rhombohedral Sc<sub>8</sub>C<sub>3</sub>Se<sub>3</sub>O (space group No. 166), N<sub>C</sub>, 1 in 6 by PBEsol -> density of states within about 0.4 eV of the Fermi energy 0.415 states/eV per atom
tetragonal Ta<sub>3</sub>B<sub>2</sub> (space group No. 127), Ga<sub>B</sub>, 25% Ga by SCAN (remark: doubtful: the average over energy may be far from the value at the Fermi level itself, and can even change the other way) -> density of states within about 0.4 eV of the Fermi energy 0.313 states/eV per atom